DFT results

1. LaAgSeTe [R-3m]: HSE06 m_e* 0.59 m₀
2. LuNbS4 [C2/c]: r2SCAN m_e* 0.40 m₀
3. BeSeO4 [I-4]: r2SCAN m_e* 0.75 m₀
4. CdMgSe₂Te₂Zn₂ [No. 5]: r2SCAN m_e* 0.14 m₀
5. CsIrS₂ [No. 164]: MS1 m_e* 0.64 m₀
6. PbHgS2 [P3m1]: rev-vdW-DF2 m_e* 0.17 m₀
7. Sb₃ScSe₃Te₃ [No. 6]: rVV10 m_e* 0.25 m₀
8. Ba₂IP [No. 160]: PBEsol m_e* 0.57 m₀
9. AlIrS [No. 31]: SOGGA m_e* 0.60 m₀
10. AlAs₃B₂InP [No. 8]: HSE06 m_e* 0.26 m₀
11. MoS₅TeW₂ [No. 8]: r2SCAN+D3(BJ) (remark: doubtful) m_e* 0.67 m₀
12. AsBa₃Br₃P₂Sr₃ [No. 8]: GAM (remark: doubtful) m_e* 0.50 m₀
13. MgSiTe₄Tl₂ [No. 121]: AM05 m_e* 0.35 m₀
14. La2InSbTe6 [Cm]: vdW-DF3-opt1 (remark: doubtful) m_e* 0.44 m₀
15. CdS₃Te₂Zn₄ [No. 160]: r2SCAN m_e* 0.16 m₀
16. Hg₂MgPbTe₄ [No. 82]: r2SCAN (remark: doubtful) m_e* 0.34 m₀